HfAg (space group P4/nmm) was studied in DFT (PBEsol), where its density of states within about 0.2 eV of the Fermi level equals 0.521 states/eV per atom, its mean Fermi velocity equals 4.786 10⁵ m/s, its shear modulus (Hill average) equals 58.73 GPa, its Young's modulus (Hill average) equals 153.6 GPa, its elastic constant C11 equals 179.0 GPa and its elastic constant C12 equals 112.0 GPa. Within MACE-MPA-0 (machine-learned potential), rhombohedral CaBi<sub>2</sub>ZrO<sub>6</sub> (calcium bismuth zirconium oxide) (space group R-3) is found to have a volume of 15.9 Å³ per atom. cubic LiLuPtSn intermetallic (space group F-43m) was studied in r2SCAN+rVV10 (remark: doubtful), where its mean electron effective mass equals 1.06 electron masses. Within rVV10, β-krypton(II) fluoride (at 1.5 GPa) is found to have a lowest optical phonon at the zone centre (negative if imaginary) of 42.50 cm⁻¹.